DFT results

Pd(111) [Fm3̄m] deposited on SrSiO₃(101̄) [C2/c] | r2SCAN+rVV10 (remark: this method failed a lab check: work of separation) | interface separation energy: 0.803 J/m^2
Zr(101̄1) [P6₃/mmc] deposited on SrS(100) [Fm3̄m] | r2SCAN+rVV10 (remark: this method failed a lab check: work of separation) | interface separation energy: 1.19 J/m^2
P63/mmc Mo2GaC(0001) on P63/mmc WS2(0001) | r2SCAN+rVV10 (remark: this method failed a lab check: work of separation) | interface separation energy: 2.46 J/m^2
Y₂BiO₂(101) [I4/mmm] deposited on Tm₂O₂S(011̄1) [P3̄m1] | r2SCAN+rVV10 (remark: this method failed a lab check: work of separation) | interface separation energy: 1.42 J/m^2
Si₂N₂O(010) [Cmc2₁] deposited on Ba₂PCl(101̄4) [R3̄m] | r2SCAN+rVV10 | interface separation energy: 2.42 J/m^2 | shortest interfacial contact distance: 2.18 Å | interfacial dipole: 1.11 eV
RuAl(110) [Pm3̄m] deposited on SiB₃(100) [Imma], coincidence cell 2 | r2SCAN+rVV10 (remark: this method failed a lab check: work of separation) | interface separation energy: 3.77 J/m^2
MnO₂(110) [P4₂/mnm] deposited on MoS₂(0001) [P6₃/mmc] | r2SCAN+rVV10 | interface separation energy: 0.446 J/m^2 | shortest interfacial contact distance: 2.96 Å | interfacial dipole: 1.68 eV
Bi(0001)/MgF₂(101) interface | r2SCAN+rVV10 (remark: this method failed a lab check: a work of adhesion's change between two substrates) | work of interfacial separation per unit area: 0.220 J/m^2 | W_adh (upper limit 2 × metal surface energy): 0.219 J/m^2 | Young contact angle θ_Y: 107 °
YOF(0001) [R3̄m] deposited on SnSe₂(0001) [P3̄m1] | r2SCAN+rVV10 | interface separation energy: 0.367 J/m^2 | shortest interfacial contact distance: 3.28 Å | interfacial dipole: 0.281 eV
W(110) [Im3̄m] deposited on CaCN₂(011̄2) [R3̄m] | r2SCAN+rVV10 (remark: this method failed a lab check: work of separation) | interface separation energy: 1.17 J/m^2
P63/mmc Hf(0001) on R-3 La4Ti3O12(0001) | r2SCAN+rVV10 (remark: this method failed a lab check: work of separation) | interface separation energy: 2.49 J/m^2
ZnCl₂(010) [Pna2₁] deposited on SiC(110) [F4̄3m] | r2SCAN+rVV10 | interface separation energy: 1.25 J/m^2 | shortest interfacial contact distance: 1.92 Å | interfacial dipole: 0.185 eV
TbMg(100) [Pm3̄m] deposited on YCuS₂(101) [Pnma] | r2SCAN+rVV10 (remark: this method failed a lab check: work of separation) | interface separation energy: 2.22 J/m^2
ScNi₂(111) [Fd3̄m] deposited on K₃P(0001) [P6₃/mmc] | r2SCAN+rVV10 (remark: this method failed a lab check: work of separation) | interface separation energy: 0.931 J/m^2
SrTiO₃(100) [Pm3̄m] deposited on ZnTe(100) [F4̄3m] | r2SCAN+rVV10 | interface separation energy: 0.764 J/m^2 | shortest interfacial contact distance: 1.93 Å | interfacial dipole: -2.71 eV
SrO(100) [Fm3̄m] deposited on ZnTiO₃(0001) [R3̄] | r2SCAN+rVV10 | interface separation energy: 1.22 J/m^2 | shortest interfacial contact distance: 1.91 Å | interfacial dipole: -0.808 eV
P-3m1 Ge2Sb2Te5(0001) on I4/mcm SrS2(100) | r2SCAN+rVV10 | interface separation energy: 0.414 J/m^2 | shortest interfacial contact distance: 3.29 Å | interfacial dipole: 0.139 eV
SrTiO₃(100) [Pm3̄m] deposited on Bi₂TeO₆(010) [Cmce] | r2SCAN+rVV10 | interface separation energy: 1.69 J/m^2 | shortest interfacial contact distance: 2.00 Å | interfacial dipole: -0.835 eV
Pt(100) [Fm3̄m] deposited on AlF₃(112̄0) [R3̄c], coincidence cell 3 | r2SCAN+rVV10 (remark: this method failed a lab check: work of separation) | interface separation energy: 0.298 J/m^2
In(110) [I4/mmm] deposited on Cu(100) [Fm3̄m], coincidence cell 3 | r2SCAN+rVV10 | interface separation energy: 2.16 J/m^2 | shortest interfacial contact distance: 2.54 Å | ΔΦ (film relative to the substrate): -0.475 eV
NbAs(101) [I4₁md] deposited on 4H SiC(101̄0) | r2SCAN+rVV10 (remark: this method failed a lab check: work of separation) | interface separation energy: 2.74 J/m^2
Pm-3m TiRu(110) on F-43m InP(110) | r2SCAN+rVV10 (remark: this method failed a lab check: work of separation) | interface separation energy: 2.65 J/m^2
I-42d CuInS2(110) on F-43m LuNiSb(110) | r2SCAN+rVV10 | interface separation energy: 1.52 J/m^2 | shortest interfacial contact distance: 2.29 Å | interfacial dipole: 1.05 eV
Ia-3 In2O3(100) on P43212 ZnP2(001) | r2SCAN+rVV10 | interface separation energy: 1.06 J/m^2 | shortest interfacial contact distance: 1.55 Å | interfacial dipole: 1.29 eV
CuAl(112̄) [C2/m] deposited on NdSe(100) [Fm3̄m] | r2SCAN+rVV10 | interface separation energy: 1.55 J/m^2 | shortest interfacial contact distance: 2.49 Å | ΔΦ (film relative to the substrate): 1.79 eV
Nb(110) [Im3̄m] deposited on Cd₂GeAs₄(001) [Pnma], coincidence cell 3 | r2SCAN+rVV10 (remark: this method failed a lab check: work of separation) | interface separation energy: 2.42 J/m^2
FeAl₆(001) [Cmcm] deposited on Bi₂GeTe₄(0001) [R3̄m] | r2SCAN+rVV10 (remark: this method failed a lab check: work of separation) | interface separation energy: 0.930 J/m^2
TaSe₃(001) [P2₁/m] deposited on CaSnO₃(0001) [R3̄] | r2SCAN+rVV10 (remark: this method failed a lab check: work of separation) | interface separation energy: 0.372 J/m^2
La₂O₂S(011̄1) [P3̄m1] deposited on NaCl(100) [Fm3̄m], coincidence cell 2 | r2SCAN+rVV10 | interface separation energy: 0.520 J/m^2 | shortest interfacial contact distance: 2.33 Å | interfacial dipole: 0.269 eV
CrB(010) [Cmcm] deposited on AlInAs₂(001) [P4̄m2] [zincblende (100)] | r2SCAN+rVV10 (remark: this method failed a lab check: work of separation) | interface separation energy: 2.21 J/m^2
Mg₃P₂(110) [Ia3̄] deposited on CuInSe₂(110) [I4̄2d] | r2SCAN+rVV10 | interface separation energy: 1.45 J/m^2 | shortest interfacial contact distance: 2.23 Å | interfacial dipole: -0.645 eV
TaGe₂(0001) [P6₂22] deposited on Ni(111) [Fm3̄m] | r2SCAN+rVV10 | interface separation energy: 3.90 J/m^2 | shortest interfacial contact distance: 2.26 Å | ΔΦ (film relative to the substrate): -0.472 eV